hydroxylated monoclinic HfO2(-111), with 2.3 terminal OH and 2.3 bridging OH per nm², reaction O-H* + O-Zr(OH)3* → (O)2Zr(OH)2* + H2O (condensation; following O-H* + ZrCl4 → O-ZrCl3* + HCl and then O-ZrCl3* + H2O → O-ZrCl2(OH)* + HCl and then O-ZrCl2(OH)* + H2O → O-ZrCl(OH)2* + HCl and then O-ZrCl(OH)2* + H2O → O-Zr(OH)3* + HCl; the grafted Zr is bonded to two O and one OH of the surface), 1.31 nm² cell
functional: r2SCAN+rVV10
QTAIM (Bader) charge of the reacting H atom at the transition state: 0.63 e
QTAIM (Bader) charge of the reacting Zr atom at the transition state: 2.60 e